Calculated properties

formula & symmetry & case & theory & remark & result \\
\hline
surface-bound CH2CHCHCHCCH on aluminum-terminated θ-CuAl2(001) & - & - & r2SCAN+rVV10//rev-vdW-DF2 & the same calculation in rev-vdW-DF2 missed its lab check on binding energies & harmonic free energy of adsorption at 10 Pa (200 °C) -2.04 eV; harmonic free energy of adsorption at 10 Pa (300 °C) -1.71 eV; harmonic free energy of adsorption at 10 Pa (400 °C) -1.39 eV \\
amorphous SiO2 with 4.1 OH per nm² & - & C atom (in a molecule with no bond to the surface; bonded to O and 2 C; one of 2 alike) of intact adsorbed acetylacetone (enol), coverage 0.69 per nm² & PBEsol ΔSCF on r2SCAN+rVV10 geometries & its lab check passed, but had no case like this; one small patch, and a learned potential made the glass; the surface is metastable, as it has a lower form & core-level C 1s binding energy (from the vacuum level of the adsorbate-free surface, calibrated to one measured line) 292.85 eV \\
cyclo[CH2CH2CH2CHCH] adsorbed on Si-terminated Mo3Si(110) & - & - & rev-vdW-DF2 & - & shortest bond from adsorbate C to surface Mo 2.22 Å; shortest bond from adsorbate C to surface Si 2.05 Å; longest C-C bond length within the adsorbate 1.55 Å \\
cubic diindium trioxide & - & oxygen monovacancy, charge +1, spin 1/2, about C1 symmetry, nucleus: In with 5 O at 2.07 to 2.20 Å, 3.56 Å from the atom with the most spin & PBEsol on HSE06 geometries & probably depends on the cell's size & quadrupole coupling eQVzz/h of ¹¹⁵In -105 MHz; net spin on the atom (in its Voronoi cell) 0.037 electrons \\
an isolated pair of neutral Zn and Nb atoms & - & lowest electronic state found, classical scattering by the repulsive part of the potential, by centre-of-mass energy & scalar-relativistic r2SCAN & not checked against measurements & momentum-transfer cross section (at 100 eV) 4.10 Å²; momentum-transfer cross section (at 300 eV) 2.53 Å²; momentum-transfer cross section (at 1000 eV) 1.40 Å²; momentum-transfer cross section (at 3000 eV) 0.755 Å² \\
gas-phase reaction AlH3(NMe3) + H2O → AlH2(OH)(NMe3) + H2 & - & - & ωB97M(2)//PBE0-D3(BJ) & not checked against measurements & reaction enthalpy at 298 K -119.6 kJ/mol \\
thin melt-quenched SiC liner on MnP-type NiSi(010) & - & layer with 44 atoms nm⁻², mean of 2 structures, cell cross-section 114 Å² & LAK + Boltzmann transport & the same calculation in r2SCAN missed its lab check on pure metals; a learned potential made the layer & diffuseness 1 - p of electron scattering (share of drift momentum lost, 0 if specular) 0.912; added resistivity times thickness per surface of a thick film (averaged over current directions) 19.83 μΩ cm nm; added resistivity times thickness per surface of a thick film (current along [100]) 16.13 μΩ cm nm; added resistivity times thickness per surface of a thick film (current along [001]) 23.53 μΩ cm nm \\
bare Ru(0001) & - & tetrakis(ethylmethylamido)hafnium adsorbed on a full inhibitor layer of bis(dimethylamino)dimethylsilane (bound by SiMe2(NMe2)2 → SiC6H17N2* + ½ H2; 1.9 per nm²), less one molecule per cell,, 1.57 nm² cell, gas at 10 Pa & transition-state theory on rev-vdW-DF2//r2SCAN+rVV10 & not checked against measurements; with estimated vibrations & log10 of the equilibrium fractional coverage by the intact molecule, ignoring reactions (250 °C) -6.1 \\
Ni2HfSb & P6_3/mmc & r2SCAN-optimized geometry & r2SCAN + Boltzmann transport with a constant mean free path & this method missed its lab check; so anisotropic that a polycrystal's value can lie far from the mean & apparent carrier density from the size of the mean Hall coefficient at 295 K 2.00 ×10²² cm⁻³; Hall mobility at 295 K per nm of mean free path 2.06 cm²/(V s) \\
an O vacancy holding one H in amorphous In-Ga-Zn oxide (In:Ga:Zn = 1:3:2) & - & mean over sites, Fermi level at the conduction band minimum, against ½O2 and ½H2 & HISS & a learned potential made the glass; not checked against measurements & formation energy (charge +1) 4.46 eV \\
added Rb atom in a-Al2O3 & - & charge: +1, configurational average over supercells & PBEsol on r2SCAN geometries & not checked against measurements; a learned potential made the glass; a lower path may be missing & barrier to migrate 10 Å from its lowest site 4.47 eV \\
non-crystalline In–Ga–Zn oxide with [In]:[Ga]:[Zn] = 5:1:3 & - & Ga atom (neighbours O at 1.89, 1.91, 1.98 and 2.11 Å; H at 1.61 Å; nearest metal In at 2.99 Å; 1.61 Å from the defect) at an O vacancy holding one H (charge -1; as H on metal; the missing O was bonded to 1 Ga and 2 Zn; nearest metals In at 1.6 Å, In at 1.8 Å, Zn at 1.9 Å, Zn at 3.5 Å and In at 3.6 Å) & LAK ΔSCF on r2SCAN geometries & not checked against measurements; a learned potential made the glass; it may ionize in a larger cell; metals trap two of the electrons, and in HSE06 such forms are almost never as stable as charge +1; without the cell's charged background, about 0.2 eV higher per unit of positive charge & core-level Ga 2p binding-energy shift (relative to its element's mean in the defect-free film) 0.35 eV \\
elementary step *EtCp + *O → *cyclo[C(CHCH3)CHCHCHCH] + *OH over Ni(111) & - & - & r2SCAN+rVV10//rev-vdW-DF2 & the same calculation in rev-vdW-DF2 missed its lab check; the barrier may be too low, as DFT didn't follow the whole path & activation barrier from the separately adsorbed reactants 0.84 eV \\
the reaction CO2* → CO* + O* on Al/Ni-terminated NiAl(110) precovered with 4.3 CO per nm² & - & 0.94 nm² cell & harmonic transition-state theory on optB88-vdW//rev-vdW-DF2 & the same calculation in rev-vdW-DF2 missed its lab check on clean surfaces' barriers; any barrier to entering the layer is left out; the saddle is mainly another motion than the bond's breaking & log10 of the reaction probability per collision from the gas (300 °C, if the layer doesn't block it) -0.9 \\
pristine α-Al2O3(0001) & - & ordered monolayer of the thiol C11H25NS (R-SH → RS* + H*, R = 11-aminoundecyl, H* on a surface anion), molecular coverage 2.56 nm⁻², 1 per periodic cell & optB88-vdW on rev-vdW-DF2 geometries & not checked against measurements & reaction energy per molecule (from the uncoated surface and the gas, negative if favourable) -2.78 eV \\
HfZrO4 & Pc & Al on Hf's site next to a vacancy of O, polar orthorhombic phase, Hf and Zr in alternate (001) planes, charge +1, on the O site with 2 Hf at 2.04 to 2.13 Å and 1 Zr at 2.17 Å, atom: O with 1 Al at 1.90 Å, 1 Hf at 2.10 Å and 1 Zr at 2.23 Å, 1.9 Å from the defect & r2SCAN ΔSCF & such values missed their lab check & core-level O 1s binding-energy shift (relative to the same site in the perfect crystal) 0.41 eV; core-level O 1s binding-energy shift (relative to the mean over O's sites in the perfect crystal) 0.19 eV; initial-state part of the O 1s shift (relative to the same site in the perfect crystal) 0.38 eV; final-state (screening) part of the O 1s shift (relative to the same site in the perfect crystal) 0.03 eV \\
non-crystalline In–Ga–Zn oxide with [In]:[Ga]:[Zn] = 3:2:1 & - & O atom (neighbours Ga at 1.89 Å (which has 5 O), Ga at 1.92 Å (5 O), In at 2.13 Å (5 O); 2.59 Å from the defect) at an O vacancy holding one H (charge +1; as H on metal; the missing O was bonded to 3 In and 1 Ga; nearest metals Ga at 2.1 Å, In at 2.2 Å, In at 2.3 Å, In at 2.6 Å and Zn at 3.6 Å) & r²SCAN & not checked against measurements; a learned potential made the glass; without the cell's charged background, about 0.2 eV higher per unit of positive charge; with the core hole its sign may differ & initial-state O 1s binding-energy shift (relative to its element's mean in the defect-free film) -0.29 eV; initial-state O 1s binding-energy shift (relative to the same atom without the defect) 0.31 eV \\
interstitial Ru in amorphous SiOCN containing 11% H & - & average of the lowest-energy sites of the cells & DD-PBE0 on r2SCAN geometries & not checked against measurements; the glass is a bond-switching model; this method may prefer other sites & transition level above valence band (+2/+1) 2.20 eV; transition level above valence band (+1/0) 2.94 eV \\
Ir(111), with a quarter layer of O in fcc hollows (2×2) & - & surface Ir atom (bonded to O and 9 Ir, and to Ge of the adsorbate; 1.2 Å below the adsorbate-free surface's top heavy atom; one of 3 alike) beside reacted GeCl4 (split into ClGe (on Ir) and 3 × Cl (on Ir)), coverage 0.98 per nm² & PBEsol ΔSCF on r2SCAN+rVV10 geometries & its lab check passed, but had no case like this; other products may be lower & core-level Ir 4f7/2 binding energy (from the Fermi level, calibrated to one measured line) 60.69 eV; core-level Ir 4f7/2 binding-energy shift (relative to the substrate's own line) -0.12 eV \\
platinum monosilicide (PtSi) & Pnma & silicon-site boron & GGA-PBEsol & not checked against measurements; the crystal distorts easily, so it may depend on the cell & formation energy relative to that of B's most stable site (extreme Pt-rich limit, where a native defect costs no energy) 0.00 eV; formation energy relative to that of B's most stable site (extreme Si-rich limit, where a native defect costs no energy) 0.65 eV; formation energy relative to that of B's most stable site (chemical potentials midway between their two extremes) 0.00 eV \\
diamond cubic elemental silicon & Fd-3m & substitutional gold, charge 0, spin 1/2, about C1 symmetry, nucleus: Si with 4 Si at 2.35 to 2.36 Å, 7.79 Å from the atom with the most spin & r2SCAN on HSE06 geometries & not the lowest state that a search found; the ground state is unsure; the isotropic part lacks core polarization & isotropic ²⁹Si hyperfine coupling a -22.1 MHz; axial ²⁹Si hyperfine coupling b (A∥ = a + 2b) -4.27 MHz \\
alpha-Si3N4 & P31c & interstitial Pt & G0W0 from r2SCAN + r2SCAN relaxation energies & a lower state may be missing; spin-orbit coupling matters here, and is left out; less sure for a partly filled d or f shell; the host's gap may be too narrow; not converged with the cell's size; not checked against measurements & transition level above valence band (+1/0) 2.47 eV \\
the reaction H2* → 2 H* on Mo(110) precovered with 2.3 (Cp) per nm² & - & 1.75 nm² cell & rev-vdW-DF2 & this method missed its lab check on clean surfaces' barriers & reverse activation barrier from the separately adsorbed products 0.96 eV; energy of the transition state relative to the gas-phase reactant -0.42 eV \\
Mo3Te4 & R-3 & r2SCAN structure & r2SCAN + spin-orbit coupling + Boltzmann transport with a constant mean free path & the same calculation in r2SCAN missed its lab check; its Fermi surface is small, so slight doping could change this greatly; the mean Hall coefficient's sign depends on the scattering that is assumed & apparent carrier density from the size of the mean Hall coefficient at 295 K 0.339 ×10²² cm⁻³; Hall mobility at 295 K per nm of mean free path 1.18 cm²/(V s) \\